| formula | space group | functional | G-modulus [GPa] | E [GPa] | measured |
|---|---|---|---|---|---|
| NbP2 | C2/m | r²SCAN | 111 | 271 | - |
| gamma-Ni31Si12 | - | r²SCAN | 76 | 204 | Ni31Si12 (P321): Young's modulus = 177 GPa (average for polycrystalline thin film) |
| Sn3Ge8VTe12 | Cm | r2SCAN+rVV10 | 24 | 60 | - |
| Li9SrPd3 intermetallic | C2/m | r2SCAN+rVV10 | 14 | 38 | - |
| Nb8Co8BeSr15O48 | P1 | r2SCAN+U | 109 | 272 | - |
| Rb2Zn3S4 | Ibam | r2SCAN+rVV10 | 19 | 49 | - |
| rubidium iron fluoride RbFeF3 | Cmmm | r2SCAN+U | 22 | 61 | - |
| dysprosium molybdenum boride DyMoB4 | Pbam | r2SCAN+rVV10 | 205 | 473 | - |
| HfZr2N | C2221 | r²SCAN | 73 | 187 | - |
| Cd3Hg2SeS4 | I-4m2 | r2SCAN+rVV10 | 14 | 38 | - |
| Sc2SiTe | R-3m | PBEsol | 41 | 103 | - |
| pyroxene MnCaGe2O6 | - | r2SCAN+U | 47 | 122 | - |
| Ru63Rh | Fmm2 | r²SCAN | 209 | 520 | - |
| CrCd4Zn3Sn8Sb16 | I-4 | r2SCAN+rVV10 | 18 | 47 | - |
| magnesium iron fluoride Mg2FeF6 | P42/mnm | r2SCAN+U | 46 | 120 | - |
| Ag(C6H6)(ClO4) | Cmcm | r2SCAN+rVV10 | 10 | 25 | - |